Compound & Space group & Case & Method & Computed band-gap energy [eV] & lab value \\
\hline
Sc3Ru2Al & P4/mmm & - & HISS & 0.0 & - \\
Sc$_2$Pd$_2$Sn(0001) surface & R$\bar{3}$m & film 4.9 angstroms in thickness & r2SCAN & 0.0 & - \\
YbPt$_2$B(11$\bar{2}$0) surface & P6$_2$22 & film 6.2 angstroms in thickness & HISS & 0.0 & - \\
HfZr$_2$ & P6/mmm & - & HISS & 0.0 & HfZr2 (phase not stated): band gap 0 eV (a metal, no gap) \\
K$_2$CuVS$_4$(100) surface & Fddd & film 4.0 angstroms in thickness & HSEsol & 1.2 & - \\
Hf2Pt3Pd & - & (110) film, about 7 Å thick, with Rh for the outermost Pd & PBEsol & 0.0 & - \\
BaCa$_2$Mg(110) surface & P4mm & film 5.8 angstroms in thickness & HSE06 & 0.0 & - \\
SrAgAl2Si & Imm2 & (100) surface, 6.3 Å film & HISS+SOC & 0.0 & - \\
Fe3Co4 & - & (001) film, about 10 Å thick ({100} on the underlying cubic axes) & HSE06 & 0.0 & - \\
NiIn$_2$ & Fm$\bar{3}$m & - & HSE06 & 0.0 & - \\
TeSe(100) surface & P2$_1$2$_1$2$_1$ & film 9.5 angstroms in thickness & r2SCAN & 0.4 & bulk Se0.5Te0.5 (alloy, P3121): optical gap 0.75 eV (approximate, nominal composition, optical absorption) \\
CuAl4 & R-3m & (10-11) surface, 9.7 Å film & HSE06 & 0.0 & - \\